Calculated properties

formula	case	functional	remark	net Ir atom uptake per ALD cycle at 200 °C [atoms/nm²]
Ir thermal ALD on Ir(211) with Ir(CH2CHCH2)(CO)3 as the precursor and O3 as the co-reactant	doses: 10 Pa for 2 s then 100 Pa for 10 s, with 5 s purges	a mean-field microkinetic model on r2SCAN+rVV10//rev-vdW-DF2 (worse than guessing on published processes)	this model missed its lab check; every site acts as a step edge in the model; the precursor already loosens a ligand as it lands; the model has no sink for the precursor's carbon, so any that stays limits growth; crowding rests on a rough rule; saturation is unsure, as dense layers rebuild the surface; self-limited growth, with solid IrO2 favoured	0.72